Calculated properties

NaBaWMoO6 (space group F-43m) was studied in r²SCAN+U, where its mass per unit volume equals 6.85 g cm⁻³ and its energy relative to competing phases equals 16 meV/atom.